Calculated properties

1. Ti3MnIr4 [P4/mmm], 193Ir Mössbauer spectrum: r²SCAN ΔEQ(Ir) -1.51 mm/s, Vzz at the Ir nucleus -8.64 ×10²¹ V/m², (Vxx − Vyy)/Vzz at the Ir site 0.94
2. tetragonal LaCuOTe [P4/nmm], structure relaxed at the r²SCAN level: G0W0 and the Wannier-Mott model, for the lowest exciton, which may be dark or indirect (remark: with the binding by the Wannier–Mott model) calculated optical band gap energy 2.36 eV; vs experimental value: band gap 2.31 eV (P4/nmm, 298 K, bulk)